crystal  symmetry  system  functional  remark  result
Ge  Fd-3m  interstitial Na at the coherent twin boundary on (111), charge +1, relative to its lowest site in the bulk  r2SCAN (VASP)  not checked against measurements  E_site at d = 0.0 Å from the fault center (next to 6 Ge) -0.543 eV; E_site at d = 2.9 Å from the fault center (next to 4 Ge) -0.021 eV; E_site at d = 3.7 Å from the fault center (next to 4 Ge) -0.014 eV; E_site at d = 7.0 Å from the fault center (next to 4 Ge) 0.000 eV
SiC (silicon carbide)  P63mc, no. 186  boron substituting for carbon at a double Shockley-type stacking fault on (0001), (6,2) in Zhdanov notation,, charge state -1 in 4H, measured from its bulk cubic site on whichever side of the polar fault is lower in energy, Zhdanov numbers listed towards the Si-terminated face  HSE06 on r2SCAN geometries (VASP)  not checked against measurements; uncertain by about 0.01 eV from the potential step across the fault  site energy ΔE in a cubic stacking environment, 0.9 Å from the centre of the planar defect towards the cation-terminated face 0.165 eV; relative energy of the site in a cubic-stacked layer 1.6 Å from the fault centre towards the anion-terminated face 0.231 eV; site energy ΔE in a cubic stacking environment, 3.5 Å from the centre of the planar defect towards the cation-terminated face 0.099 eV
GaAs (gallium arsenide)  F-43m, no. 216  substitutional Sn on the Ga site at the (111) extrinsic stacking fault, charge state +1, relative to its bulk site on the lower-energy side of the polar fault  r2SCAN (VASP)  not checked against measurements; uncertain by about 0.005 eV from the potential step across the fault  relative energy of the site in a cubic-stacked layer 1.2 Å from the fault centre towards the anion-terminated face -0.012 eV; site energy ΔE in a hexagonal (h) stacking environment, 2.0 Å from the centre of the planar defect towards the cation-terminated face -0.029 eV; site energy E_site in hexagonal (ABA) stacking at a distance of 4.5 Å from the central plane of the fault in the anion-face direction -0.026 eV; site energy ΔE in a cubic stacking environment, 5.3 Å from the centre of the planar defect towards the cation-terminated face -0.014 eV; site energy ΔE in a cubic stacking environment, 8.6 Å from the centre of the planar defect towards the cation-terminated face -0.001 eV
Si  Fd-3m  In on Si's site at the extrinsic stacking fault on (111), charge 0, with its carrier, as in a heavily doped crystal, relative to its site in the bulk  r2SCAN (VASP)  not checked against measurements  site energy at 1.2 Å from the fault center (cubic stacking) -0.092 eV; site energy at 2.0 Å from the fault center (hexagonal stacking) -0.126 eV; site energy at 4.3 Å from the fault center (hexagonal stacking) -0.119 eV; site energy at 5.1 Å from the fault center (cubic stacking) -0.086 eV; site energy at 13.8 Å from the fault center (cubic stacking) -0.001 eV